At the r2SCAN+rVV10 level, a free-standing (100) film of 12 cation layers cut from polar orthorhombic (Pca21) Hf0.5Zr0.5O2 (polar axis c, Hf and Zr in alternate planes, bare) (remark: not checked against measurements) shows an effective CN in cation plane 7, counted from the surface toward which the polarization points of 6.8, an effective CN in cation plane 8, counted from the surface toward which the polarization points of 6.8, an effective CN in cation plane 9, counted from the surface toward which the polarization points of 6.7, an effective CN in cation plane 10, counted from the surface toward which the polarization points of 6.6, an effective CN in cation plane 11, counted from the surface toward which the polarization points of 6.2 and an effective CN in cation plane 12, counted from the surface toward which the polarization points of 4.8. At the rev-vdW-DF2 level, atomic fluorine adsorbed on molybdenum (110) with fluorine preadsorbed at 3.6 atoms/nm² (in-plane cell area 1.12 nm²) (remark: this method missed its lab check on clean surfaces) shows an Ead (negative = bound) of -5.27 eV and a shift in adsorption energy vs. the clean surface (positive if weaker) of -0.09 eV. According to r2SCAN on HSE06 geometries, Fe on Zr's site in monoclinic ZrO2 (space group P21/c) (charge 0, spin 2, about C1 symmetry, nucleus: O with 1 Fe at 2.03 Å and 2 Zr at 2.08 to 2.14 Å, 2.03 Å from the atom with the most spin) (remark: the ground state is unsure) has a ¹⁷O quadrupole coupling constant of -2.61 MHz and a Voronoi spin population of the atom of 0.180 electrons. At the r2SCAN+rVV10 level, the band of the umbrella of CH3 bonded to O (mixed with the antisymmetric deformation of CH3 bonded to O; 3 modes per cell) at the reacting site after the step O-H* + Si(nPr)(OMe)3 → O-Si(nPr)(OMe)2* + MeOH on SiO2(101) (α-cristobalite, 4.9 single silanols/nm²) (in-plane cell area of 1.6 nm²) (remark: such values missed their lab check in r2SCAN+rVV10; the product may have lower forms) shows an intensity-weighted centroid of the harmonic frequencies of 1475 cm⁻¹ and a harmonic frequency with H replaced by D of 1088 cm⁻¹.